Computed values

According to r²SCAN+rVV10, a surface Ru atom (bonded to 3 H and 9 Ru, and to N of the adsorbate; 0.1 Å above the adsorbate-free surface's top heavy atom) beside intact adsorbed BuNH2 on Ru(0001) slab with H adatoms in threefold fcc sites at full monolayer coverage (coverage 0.99 per nm²) has a smallest bond length d(Ru–H) of 1.88 Å, a max. Ru-H bond distance of 1.99 Å, a minimum Ru–Ru bond length of 2.70 Å, a longest Ru–Ru bond length of 2.73 Å and a bond length between surface Ru and adsorbate N of 2.41 Å.